DFT results

compound, symmetry, system, functional, remark, result, expt.
YMnTe4, No. 129, -, "r2SCAN+rVV10, from the optical spectrum", -, plasma energy of the free electrons 4.88 eV, -
Sr15LaBi12Br4, I4/mmm, -, r2SCAN+rVV10, -, volume 37.6 Å³/atom, -
CuGa3P2Se2, No. 115, -, Boltzmann equation in r2SCAN, -, "share of the lattice thermal conductivity that is tunnelling between modes at 300 K by the Boltzmann equation in r2SCAN 0.91 %; ratio of the best direction's lattice thermal conductivity to the worst's at 300 K by the Boltzmann equation in r2SCAN 1.85; lattice thermal conductivity in its worst direction at 300 K by the Boltzmann equation in r2SCAN 6.71 W/(m K); mean width of the phonons, as a share of their frequency, at 300 K by the Boltzmann equation in r2SCAN 1.36 %; mean lattice thermal conductivity at 300 K by the Boltzmann equation in r2SCAN 10.50 W/(m K)", -
PtGa (201) surface, No. 198, -, r2SCAN, -, work function 4.80 eV, -
LiNb3SbBr3Cl4, P3m1, -, r2SCAN+rVV10, -, shear modulus 16 GPa; Young's modulus 41 GPa, -
NbMoO4, No. 109, -, r2SCANh, -, calculated band gap 1.16 eV, -
CsHg2NbMo2Te2Se4, No. 8, -, HSE06, -, calculated least direct gap 1.09 eV, -
RbNi2CoO6, No. 12, -, r2SCAN+U, -, formation energy -1.15 eV/atom, -
MnGe2O6, No. 136, "temperature: 300, grain: 20", r2SCAN+U, without scattering by spins, lattice thermal conductivity in its best direction at 300 K by the Boltzmann equation in r2SCAN+U 46.43 W/(m K); mean lattice thermal conductivity with one isotope of each element at 300 K by the Boltzmann equation in r2SCAN+U 39.17 W/(m K); lattice thermal conductivity along a at 300 K by the Boltzmann equation in r2SCAN+U 33.01 W/(m K); lattice thermal conductivity along b at 300 K by the Boltzmann equation in r2SCAN+U 33.01 W/(m K); lattice thermal conductivity along c at 300 K by the Boltzmann equation in r2SCAN+U 46.43 W/(m K), -
Ag2ZnSnO4, No. 13, -, HSE06, -, calculated least direct gap 1.73 eV; density 7.10 g/cm³, -
Lu2CrTh3O12, P-42m, -, r2SCAN, -, density 8.67 g/cm³; energy above competing phases 5 meV/atom; cohesive energy 7.13 eV/atom, -
kyanite-type Al2GeO5, No. 2, temperature: 300, HSE06, -, lattice thermal conductivity in its best direction at 300 K by the Boltzmann equation in HSE06 23.31 W/(m K); mean lattice thermal conductivity with one isotope of each element at 300 K by the Boltzmann equation in HSE06 21.07 W/(m K); share of the heat-carrying phonons' scattering that is by four-phonon collisions at 300 K by the Boltzmann equation in HSE06 1.7 %; free path beyond which half of the heat is carried at 300 K by the Boltzmann equation in HSE06 118.3 nm; lattice thermal conductivity along a at 300 K by the Boltzmann equation in HSE06 18.73 W/(m K); lattice thermal conductivity along b at 300 K by the Boltzmann equation in HSE06 21.79 W/(m K), -
K2BiVO6, No. 62, -, r2SCAN, -, volume 17.1 Å³/atom, -
CaHf4TiCo4NiSb6, P3m1, -, r2SCAN, -, shear modulus 68 GPa; Young's modulus 169 GPa, -
ramsdellite TiO2, Pnma, -, HSE06, -, calculated band gap 4.13 eV, TiO2 (phase not stated): band gap = 3.0 eV (bulk)
CoTe (11-22) surface, No. 194, -, r2SCAN, -, surface energy 0.62 J/m2, -